compound; space group; case; theory; EA [eV]; measured
hexagonal CdTe; -; (10-10) surface plane, t_film = 4.0 Å; HSE06@PBE; 3.25; CdTe (F-43m): electron affinity = 4.2 eV
rhombohedral BiSbSe3; #160; 2D sheet, layer number N = 1; optB86b-vdW; 5.11; -
cubic CsRbSnBr6; #216; (110) surface plane, t_film = 11.8 Å; PBE; 5.08; -
B1 MgS; -; (001) surface plane, t_film = 12.9 Å; AM05; 2.69; -
hexagonal InS; #194; 2D sheet, N = 3 layers; PBE0@PBE; 4.20; -
zinc-blende CdS; F-43m; (110) surface, 14.4 Å film; PBEsol; 4.57; CdS (P63mc): electron affinity = 4.5 eV (n-type)
monoclinic ZrHfO4; #13; (001) surface plane, t_film = 5.3 Å; RPBE; 1.63; -
tetragonal ZrO2; -; (100) surface plane, t_film = 3.6 Å; PBEsol; 2.61; ZrO2 (phase not stated): electron affinity = 2.4 eV